We ran r2SCAN with a full core hole on an O atom (neighbours Ga at 1.86 Å (which has 4 O), Zn at 2.05 Å (4 O), In at 2.18 Å (6 O), In at 2.36 Å (6 O); 2.58 Å from the defect) at an O vacancy (charge 0; the missing O was bonded to 1 In, 2 Ga and 1 Zn; nearest metals In at 1.2 Å, Ga at 1.7 Å, Ga at 2.3 Å, Zn at 2.6 Å and In at 3.6 Å) in amorphous InGaZnO₄ generated with a cooling rate of 270 K/ps (remark: such values missed their lab check; a learned potential made the glass) and found that its shift of the onset of the O K-edge absorption (relative to the same atom without the defect) is -0.12 eV and its shift of the centroid of the O K-edge absorption (relative to the same atom without the defect) is -0.23 eV.